Compound, Case, Method, Remark, "Infrared intensity gained (per cell, as that of one line of the same height) [km/mol]"
"hydroxylated α-Al2O3(0001), with 15.3 bridging OH per nm²", "gain peak (mostly the symmetric C-H stretch of CH3 bonded to C) in the infrared difference spectrum (after less before, reacting groups only, field normal to the surface, 20 cm-1 line width) of the step O-H* + Si(nPr)Cl3 → O-Si(nPr)Cl2* + HCl, 1.4 nm² cell", r2SCAN+rVV10, not checked against measurements; the product may have lower forms, 1.7
bare (110)-oriented Mo, "gain peak (mostly the antisymmetric deformation of CH3 bonded to N) in the infrared difference spectrum (after less before, reacting groups only, field normal to the surface, 20 cm-1 line width) of the step SiMe3(NMe2) → SiMe3* + NMe2*, 1.1 nm² supercell", r2SCAN+rVV10, not checked against measurements; the product may have lower forms, 6.2
OH-terminated α-cristobalite SiO2(101) with 4.9 single Si-OH groups per nm², "gain peak (mostly the O-H stretch of weakly hydrogen-bonded OH bonded to Si; the lower in wavenumber of 2 such) in the infrared difference spectrum (after less before, reacting groups only, field normal to the surface, 20 cm-1 line width) of the step O-H* + HfI4 → O-HfI3* + HI, 1.6 nm² supercell", r2SCAN+rVV10, not checked against measurements; the product may have lower forms, 120
"hydroxylated bixbyite Y2O3(111), with 3.1 bridging OH per nm²", "gain peak (mostly the antisymmetric C-H stretch of CH3 bonded to Si; the lower in wavenumber of 2 such) in the infrared difference spectrum (after less before, reacting groups only, field normal to the surface, 20 cm-1 line width) of the step O-H* + SiMe3(NMe2) → O-SiMe3* + HNMe2, 1.9 nm² cell", r2SCAN+rVV10, not checked against measurements; the product may have lower forms, 4.9
OH-terminated amorphous InGaZnO4 (6.9 OH nm⁻²), "gain peak (mostly the O-H stretch of hydrogen-bonded OH bonded to In and Zn) in the infrared difference spectrum (after less before, reacting groups only, field normal to the surface, 20 cm-1 line width) of the step O-H* + O-AlMe2* → (O)2AlMe* + CH4 (earlier: AlMe3 monomer binds at O-H and loses Me as CH4), 1.2 nm² supercell", r2SCAN+rVV10, "not checked against measurements; one small patch, and a learned potential made the glass; noisy force constants; the product may have lower forms", 8.5
"zinc-blende ZnS(110), with one H2S for each top Zn, a third of them split into SH and H", "gain peak (mostly the antisymmetric deformation of CH3 bonded to Si; the lower in wavenumber of 2 such) in the infrared difference spectrum (after less before, reacting groups only, field normal to the surface, 20 cm-1 line width) of the step S-H* + SiMe3(NMe2) → S-SiMe3* + HNMe2, 1.2 nm² cell", r2SCAN+rVV10, not checked against measurements; the product may have lower forms, 3.8
OH-terminated amorphous HfO2 (6.7 OH nm⁻²), "gain peak (mostly the O-H stretch of OH bonded to two Hf; the lower in wavenumber of 2 such) in the infrared difference spectrum (after less before, reacting groups only, field normal to the surface, 20 cm-1 line width) of the step O-HfCl3* + H2O → O-HfCl2(OH)* + HCl (earlier: HfCl4 binds at O-H and loses Cl as HCl), 1.2 nm² supercell", r2SCAN+rVV10, "not checked against measurements; one small patch, and a learned potential made the glass; the product may have lower forms", 13
otherwise H-passivated (110) surface of Si, "gain peak (mostly the Si-H stretch of SiH bonded to Ge and two Si) in the infrared difference spectrum (after less before, reacting groups only, field normal to the surface, 20 cm-1 line width) of the step BH3(g) → BH2* + H* (at two bonded surface atoms (bare Ge and bare Ge)), 1.3 nm² supercell", r2SCAN+rVV10, not checked against measurements; the product may have lower forms, 7.6
bare (0001)-oriented Ru, "gain peak (mostly the umbrella of CH3 bonded to three Ru) in the infrared difference spectrum (after less before, reacting groups only, field normal to the surface, 20 cm-1 line width) of the step AlMe2* → AlMe* + Me* (earlier: AlMe3 monomer dissociates at its bond to Me), 1.0 nm² supercell", r2SCAN+rVV10, "not checked against measurements; one Me had left the Al atom beforehand, which the equation doesn't show; other bonds also changed, which the equation doesn't show; the product may have lower forms", 10
bare Cu(111), "gain peak (mostly the bend of CH bonded to two C; the lower in wavenumber of 2 such) in the infrared difference spectrum (after less before, reacting groups only, field normal to the surface, 20 cm-1 line width) of the step aniline → NHPh* + H* (aniline dissociates at a bond to H), 0.9 nm² cell", r2SCAN+rVV10, not checked against measurements; the product may have lower forms, 1.1
(10-10)-oriented β-Si3N4 with 4.5 NH2 and 4.5 NH surface species per nm², "gain peak (mostly the symmetric C-H stretch of CH3 bonded to Si) in the infrared difference spectrum (after less before, reacting groups only, field normal to the surface, 20 cm-1 line width) of the step N-H* + SiMe3(NMe2) → N-SiMe3* + HNMe2, 1.3 nm² supercell", r2SCAN+rVV10, not checked against measurements; the product may have lower forms, 6.1
"hydroxylated wurtzite ZnO(0001), with 5.6 bridging OH per nm²", "gain peak (mostly the O-H stretch of hydrogen-bonded OH bonded to Hf and Zn) in the infrared difference spectrum (after less before, reacting groups only, field normal to the surface, 20 cm-1 line width) of the step O-H* + HfCl4 → O-HfCl3* + HCl, 1.1 nm² cell", r2SCAN+rVV10, not checked against measurements; the slab has an unscreened polarization field; the product may have lower forms, 20
"W(110), with half a layer of O in threefold hollows (2×1)", "gain peak (mostly the antisymmetric deformation of CH3 bonded to Si) in the infrared difference spectrum (after less before, reacting groups only, field normal to the surface, 20 cm-1 line width) of the step SiMe3(NMe2) → SiMe3* + NMe2*, 1.1 nm² cell", r2SCAN+rVV10, not checked against measurements; the product may have lower forms, 6.5